Simulation summary

O (I4/mmm), at 4 GPa
functional: r2SCAN+D3(BJ)
calculated energy band gap: 0.0 eV